Computed values

compound  system  functional  remark  result
amorphous mixed oxide of indium, gallium and zinc in the atomic proportions 2:1:1  O atom (bonded to 1 In, 1 Ga and 1 Zn; 2.46 Å from the defect) at an O vacancy holding two H (charge +2; as one H on metal and a hydroxyl; the missing O was bonded to 3 In and 1 Zn; nearest metals Zn at 1.8 Å, In at 2.1 Å, In at 2.4 Å, In at 2.4 Å and Ga at 3.8 Å)  HSE06 on r2SCAN geometries  such values missed their lab check; a learned potential made the glass  NQCC C_Q for ¹⁷O 5.39 MHz
amorphous mixed oxide of indium, gallium and zinc in the atomic proportions 1:3:2  O atom (bonded to 2 In and 2 Zn at 1.93 to 2.28 Å), defect-free, melt-quenched sample 1  r2SCAN with semicore states  such values missed their lab check; a learned potential made the glass  NQCC C_Q for ¹⁷O 2.74 MHz
amorphous InGaO_x (In/Ga = 2/1)  O atom (neighbours Ga at 1.84 Å (which has 4 O), In at 2.13 Å (5 O), In at 2.23 Å (5 O); 2.42 Å from the defect) at interstitial H (charge -1; as H on metal; nearest metals In at 1.9 Å, In at 2.0 Å, In at 2.4 Å, Ga at 2.7 Å and Ga at 3.2 Å)  r²SCAN  such values missed their lab check; a learned potential made the glass; usually not the lowest form at this charge  NQCC C_Q for ¹⁷O 4.89 MHz; quadrupole asymmetry parameter η 0.48
amorphous InZnO_x (In/Zn = 1/1)  O atom (bonded to 3 In and 1 Zn; 3.15 Å from the defect) at an O vacancy (charge 0; the missing O was bonded to 3 In and 1 Zn; nearest metals Zn at 1.8 Å, In at 2.0 Å, In at 2.5 Å, In at 2.7 Å and Zn at 2.8 Å)  HSE06 on r2SCAN geometries  such values missed their lab check; a learned potential made the glass  NQCC C_Q for ¹⁷O -2.84 MHz
amorphous In-Zn oxide (In:Zn = 1:3)  O atom (bonded to 4 Zn; 3.73 Å from the defect) at an O vacancy holding one H (charge +1; as H on metal; the missing O was bonded to 2 In and 2 Zn; nearest metals In at 2.1 Å, Zn at 2.2 Å, In at 2.5 Å, Zn at 2.7 Å and Zn at 2.7 Å)  HSE06 on r2SCAN geometries  such values missed their lab check; a learned potential made the glass; the sign means little, as η is near 1  NQCC C_Q for ¹⁷O 3.10 MHz
amorphous mixed oxide of indium, gallium and zinc in the atomic proportions 2:1:2  O atom (bonded to 3 In; 3.83 Å from the defect) at interstitial H (charge -1; as a hydroxyl; nearest metals Zn at 2.4 Å, Ga at 2.5 Å, Ga at 2.6 Å, In at 2.8 Å and Ga at 2.8 Å)  LAK on r2SCAN geometries  such values missed their lab check; a learned potential made the glass; the structure isn't a minimum in HSE06; it may ionize in a larger cell; metals trap two of the electrons, and in HSE06 such forms are almost never as stable as charge +1; includes a lasting rearrangement of the glass  NQCC C_Q for ¹⁷O 3.81 MHz
amorphous In-Ga-Zn oxide (In:Ga:Zn = 4:1:1)  O atom (bonded to 2 In and 1 Ga; 3.46 Å from the defect) at interstitial H (charge +1; as a hydroxyl; nearest metals Zn at 2.5 Å, In at 2.6 Å, Ga at 2.6 Å, In at 2.7 Å and In at 3.0 Å)  HSE06 on r2SCAN geometries  such values missed their lab check; a learned potential made the glass  NQCC C_Q for ¹⁷O 4.67 MHz
amorphous In-Ga-Zn oxide (In:Ga:Zn = 1:3:6)  O atom (bonded to 1 Ga and 2 Zn; 2.71 Å from the defect) at interstitial H (charge -1; as H on metal; nearest metals Ga at 1.6 Å, Ga at 2.3 Å, Zn at 2.6 Å, Zn at 3.1 Å and Zn at 3.3 Å)  HSE06 on r2SCAN geometries  such values missed their lab check; a learned potential made the glass; usually not the lowest form at this charge  NQCC C_Q for ¹⁷O 4.70 MHz
amorphous mixed oxide of indium, gallium and zinc in the atomic proportions 3:1:2  O atom (bonded to 4 In at 2.11 to 2.36 Å), defect-free, melt-quenched sample 6  r²SCAN  such values missed their lab check; a learned potential made the glass  NQCC C_Q for ¹⁷O 1.46 MHz; quadrupole asymmetry parameter η 0.57
amorphous In-Ga-Zn oxide (In:Ga:Zn = 3:1:1)  O atom (bonded to 4 In; 3.28 Å from the defect) at an O vacancy holding one H (charge -1; as H on metal; the missing O was bonded to 3 In; nearest metals In at 1.8 Å, In at 2.0 Å, In at 2.5 Å, Zn at 2.6 Å and In at 3.6 Å)  r²SCAN  such values missed their lab check; a learned potential made the glass; metals trap two of the electrons, and in HSE06 such forms are almost never as stable as charge +1  NQCC C_Q for ¹⁷O -2.00 MHz; quadrupole asymmetry parameter η 0.56
am-InGaZnO$_{4}$  O atom (bonded to 1 In, 1 Ga and 2 Zn at 1.84 to 2.33 Å), defect-free, melt-quenched sample 2  HSE06 on r2SCAN geometries  such values missed their lab check; a learned potential made the glass  NQCC C_Q for ¹⁷O -2.90 MHz
amorphous mixed oxide of indium, gallium and zinc in the atomic proportions 1:4:1  O atom (bonded to 2 In and 2 Ga; 2.56 Å from the defect) at an O vacancy holding one H (charge +1; as H on metal; the missing O was bonded to 1 In and 2 Ga; nearest metals Ga at 1.9 Å, In at 2.5 Å, Ga at 2.9 Å, Ga at 2.9 Å and Ga at 3.3 Å)  r²SCAN  such values missed their lab check; a learned potential made the glass; the sign means little, as η is near 1  NQCC C_Q for ¹⁷O -2.85 MHz; quadrupole asymmetry parameter η 0.93
amorphous mixed oxide of indium, gallium and zinc in the atomic proportions 1:2:1  O atom (bonded to 2 Ga and 1 Zn at 1.85 to 1.91 Å), defect-free, melt-quenched sample 4  r²SCAN  such values missed their lab check; a learned potential made the glass  NQCC C_Q for ¹⁷O 5.90 MHz; quadrupole asymmetry parameter η 0.24
amorphous In-Ga oxide (In:Ga = 1:5)  O atom (bonded to 2 In and 1 Ga; 2.77 Å from the defect) at an O vacancy holding two H (charge 0; as two H on metals; the missing O was bonded to 1 In and 3 Ga; nearest metals Ga at 2.1 Å, Ga at 2.1 Å, In at 2.3 Å, Ga at 2.8 Å and In at 3.5 Å)  LAK on r2SCAN geometries  such values missed their lab check; a learned potential made the glass  NQCC C_Q for ¹⁷O 4.45 MHz
amorphous Ga2O3  O atom (bonded to 3 Ga at 1.84 to 1.94 Å), defect-free, quenched sample 2  LAK on r2SCAN geometries  such values missed their lab check; a learned potential made the glass  NQCC C_Q for ¹⁷O 4.97 MHz
amorphous mixed oxide of indium, gallium and zinc in the atomic proportions 1:1:2  O atom (bonded to 1 In and 2 Ga at 1.83 to 2.11 Å), defect-free, melt-quenched sample 4  LAK on r2SCAN geometries  such values missed their lab check; a learned potential made the glass  NQCC C_Q for ¹⁷O 5.78 MHz